Computed values

| Formula | Symmetry | Case | Functional | Remark | Result |
|---|---|---|---|---|---|
| amorphous InGaO_x (In/Ga = 1/5) | - | Ga atom (bonded to 5 O at 1.87 to 2.13 Å), defect-free, quenched sample 5 | r²SCAN with semicore states | such values missed their lab check; a learned potential made the glass | quadrupole coupling C_Q of ⁷¹Ga -12.6 MHz |
| reaction Ti(N(CH3)2)3Cp(g) + 2 SiH3CH3(g) → TiSi2(s) + 3 CH3NCH2(g) + 7/3 CH3CCH(g) + 16/3 H2(g) | - | - | ωB97M-V with measured sublimation enthalpies and rev-vdW-DF2's formation energy of the solid | this method missed its lab check | reaction enthalpy at 298 K 7.29 eV |
| amorphous InZnO_x (In/Zn = 1/3) | - | In atom (bonded to 6 O; to 5 O without the defect; 3.31 Å from the defect) at an O vacancy with one H 3.7 Å away (charge -1; as H on metal; the missing O was bonded to 4 Zn; the metals nearest to the vacant site are Zn at 1.3 Å, Zn at 1.7 Å, Zn at 1.7 Å, Zn at 2.8 Å and In at 3.3 Å) | LAK on r²SCAN geometries | such values missed their lab check, which had only other elements; a learned potential made the glass; it may ionize in a larger cell; metals trap two of the electrons, and in HSE06 such forms are almost never as stable as charge +1; includes a lasting rearrangement of the glass | quadrupole coupling C_Q of ¹¹⁵In 137 MHz |
| monoclinic InGaZnO₄ | #10 | Co on the Ga site (CoGa), Ga and Zn ordered in rows, charge -1, spin 3/2, about Cs symmetry, nucleus: Co with 5 O at 2.00 to 2.26 Å, part of the defect and with the most spin | r²SCAN on HSE06 geometries | transition-metal guests' couplings missed their lab check; the orbital term is left out, and may be large; in a test radical the isotropic part was over 25% off the all-electron value | isotropic ⁵⁹Co hyperfine coupling a -136 MHz; axial ⁵⁹Co hyperfine coupling b (A∥ = a + 2b) -11.1 MHz |